We ran optB86b-vdW on SrSn2N2 [R-3m] and found that its theoretical smallest direct gap is 0.586 eV.
When SrCaI4 [P2/m] is calculated with HSE06+D3, the theoretical smallest direct gap is 4.721 eV.